formula & space group & system & theory & result & measured \\
\hline
C20H8S2 & P21/c & at 4.5 GPa & r2SCAN+D3(BJ)-ATM & effective mass of electrons 2.65 m_0 & - \\
monoclinic MgAgAlSe$_3$ & Cm & - & LDA & calculated energy gap 0.68 eV & - \\
B4 ZnO & - & - & PBEsol & effective mass of electrons 0.13 m_0 & electron mass 0.28 m_e (wurtzite, isotropic) \\
Na4Y2ScInS8 & C2/m & +3% biaxial strain in the (100) plane, other dimensions held & Hartree-Fock & median optical transition energy 13.55 eV & - \\